Computed values

According to PET-OMat-S (machine-learned potential), an Al atom occupying a Zr lattice site in Zr2GeSiO8 (P-4m2) (1 in 4) has a substitution energy E_sub of 3.6 eV.

According to DFT-PBE, the (001) face of HfNF (P-1) (10.6 Å film) has a surface energy per unit area of 1.3 J/m2.